Computed values

crystal	functional	result
Σ3(111) grain boundary in Cu with C at interstitial site 1 and vacancies at both the loose and the tight site, in a 3-fold supercell	PET-MAD (a learned potential)	segregation energy normalized by the number of defects -0.363 eV; grain-boundary energy γGB 1.26 J/m2; volume expansion per unit boundary area 1.02 Å
a (10-13) grain boundary in Ru with S for its tight atom	LDA (CP2K, unrelaxed, basis: double-ζ polarised)	GB resistance-area product (RA) 0.5277 fΩ m²